Simulation summary

At the HSE06 with spin–orbit coupling level, the interface of GaAs with Ge0.875Si0.125, strained to Ge (110) shows a hole barrier from the first layer into the second of -0.501 eV, a calculated first layer's gap of 1.306 eV and a calculated second layer's gap of 0.767 eV.
According to a dielectric-dependent hybrid with spin–orbit coupling, the interface of PbZrO3 with LaScO3, strained to LaScO3 (001) has a hole barrier from the first layer into the second of 0.848 eV, a calculated first layer's gap of 3.413 eV and a calculated second layer's gap of 6.168 eV.
According to a dielectric-dependent hybrid with spin–orbit coupling, the interface of β-Ga1.75Al0.25O3 with β-Al0.75In0.5Ga0.75O3, strained to β-Ga1.75Al0.25O3 (001) (remark: this method failed a lab check: barrier for holes) has a hole barrier from the first layer into the second of -0.141 eV.
At the a dielectric-dependent hybrid with spin–orbit coupling level, the interface of β-In0.5Al1.5O3 with β-Ga1.5Al0.5O3, strained to β-In0.5Al1.5O3 (001) (remark: this method failed a lab check: barrier for holes) shows a hole barrier from the first layer into the second of -0.325 eV.
At the a dielectric-dependent hybrid with spin–orbit coupling level, the interface of PbTiO3 with Sr0.5Pb0.5Hf0.25Ti0.75O3, strained to SrTiO3 (001) shows a hole barrier from the first layer into the second of 0.102 eV, a calculated first layer's gap of 2.410 eV and a calculated second layer's gap of 2.606 eV.
At the a dielectric-dependent hybrid with spin–orbit coupling level, the interface of YInO3 with BaTiO3, strained to LaScO3 (001) shows a hole barrier from the first layer into the second of -0.152 eV, a calculated first layer's gap of 4.737 eV and a calculated second layer's gap of 3.100 eV.
According to HSE06 with spin–orbit coupling, the interface of Zn0.8125Mg0.1875S0.125Se0.875 with Al0.25In0.75P, strained to GaAs (110) has a hole barrier from the first layer into the second of -0.668 eV, a calculated first layer's gap of 2.563 eV and a calculated second layer's gap of 1.926 eV.
At the a dielectric-dependent hybrid with spin–orbit coupling level, the interface of PbZrO3 with BaGe0.5Zr0.5O3, strained to BaGe0.5Zr0.5O3 (001) shows a hole barrier from the first layer into the second of 1.066 eV, a calculated first layer's gap of 3.438 eV and a calculated second layer's gap of 5.997 eV.
According to a dielectric-dependent hybrid with spin–orbit coupling, the interface of PbGe0.75Zr0.25O3 with SrGe0.5Zr0.5O3, strained to YInO3 (001) has a hole barrier from the first layer into the second of 1.063 eV, a calculated first layer's gap of 2.972 eV and a calculated second layer's gap of 6.516 eV.
At the a dielectric-dependent hybrid with spin–orbit coupling level, the interface of PbTiO3 with KNbO3, strained to SrTiO3 (001) shows a hole barrier from the first layer into the second of 1.111 eV, a calculated first layer's gap of 2.410 eV and a calculated second layer's gap of 2.983 eV.
At the HSE06 with spin–orbit coupling level, the interface of ZnTe0.875Se0.125 with InAs, strained to InAs (110) shows a hole barrier from the first layer into the second of -0.160 eV, a calculated first layer's gap of 1.796 eV and a calculated second layer's gap of 0.300 eV.
According to a dielectric-dependent hybrid with spin–orbit coupling, the interface of LaLu0.75Al0.25O3 with KNb0.5Ta0.5O3, strained to BaTiO3 (001) has a hole barrier from the first layer into the second of 0.467 eV, a calculated first layer's gap of 6.355 eV and a calculated second layer's gap of 3.287 eV.
According to a dielectric-dependent hybrid with spin–orbit coupling, β-Ga2O3/β-Al1.25In0.25Ga0.5O3 on β-Ga2O3(001) (remark: this method failed a lab check: barrier for holes) has a hole barrier from the first layer into the second of 0.231 eV.
At the HSE06 with spin–orbit coupling level, InP/MgS0.125Se0.875 on InP(110) shows a hole barrier from the first layer into the second of 1.443 eV, a calculated first layer's gap of 1.384 eV and a calculated second layer's gap of 3.573 eV.
According to HSE06 with spin–orbit coupling, the interface of Al0.5625Ga0.4375As0.6875P0.3125 with Ge, strained to Ge (110) has a hole barrier from the first layer into the second of -1.044 eV, a calculated first layer's gap of 1.967 eV and a calculated second layer's gap of 0.716 eV.
At the HSE06 with spin–orbit coupling level, the interface of Ga0.9375Al0.0625N with AlN, strained to AlN (0001) (remark: this method failed a lab check: barrier for holes) shows a hole barrier from the first layer into the second of 0.838 eV.
At the HSE06 with spin–orbit coupling level, the interface of InSb with MgTe, strained to InSb (110) shows a hole barrier from the first layer into the second of 1.502 eV, a calculated first layer's gap of 0.077 eV and a calculated second layer's gap of 2.893 eV.
At the a dielectric-dependent hybrid with spin–orbit coupling level, the interface of KSb0.75Ta0.25O3 with Sr0.5Pb0.5Zr0.5Hf0.5O3, strained to BaSn0.25Ti0.75O3 (001) shows a hole barrier from the first layer into the second of -1.485 eV, a calculated first layer's gap of 2.701 eV and a calculated second layer's gap of 4.173 eV.
At the a dielectric-dependent hybrid with spin–orbit coupling level, the interface of Sr0.5Ba0.5TiO3 with SrTiO3, strained to Sr0.5Ba0.5TiO3 (001) shows a hole barrier from the first layer into the second of 0.032 eV, a calculated first layer's gap of 3.286 eV and a calculated second layer's gap of 3.413 eV.
At the a dielectric-dependent hybrid with spin–orbit coupling level, the interface of PbGeO3 with CaTi0.5Sn0.5O3, strained to NaSbO3 (001) shows a hole barrier from the first layer into the second of 1.219 eV, a calculated first layer's gap of 0.827 eV and a calculated second layer's gap of 5.443 eV.
According to HSE06 with spin–orbit coupling, the interface of Zn0.875Mg0.125S0.4375Se0.5625 with Ge, strained to GaAs (110) has a hole barrier from the first layer into the second of -1.810 eV, a calculated first layer's gap of 2.596 eV and a calculated second layer's gap of 0.711 eV.
According to a dielectric-dependent hybrid with spin–orbit coupling, BaTiO3/PbSnO3 on La0.5Bi0.5Sc0.5In0.5O3(001) has a hole barrier from the first layer into the second of -0.281 eV, a calculated first layer's gap of 3.058 eV and a calculated second layer's gap of 3.000 eV.
At the a dielectric-dependent hybrid with spin–orbit coupling level, the interface of β-Ga1.75Al0.25O3 with β-Ga1.25Al0.75O3, strained to β-Ga1.25Al0.75O3 (−201) (remark: this method failed a lab check: barrier for holes) shows a hole barrier from the first layer into the second of 0.117 eV.
At the a dielectric-dependent hybrid with spin–orbit coupling level, β-Ga2O3/β-Al1.5Ga0.5O3 on β-Al0.5Ga1.5O3(−201) (remark: this method failed a lab check: barrier for holes) shows a hole barrier from the first layer into the second of 0.392 eV.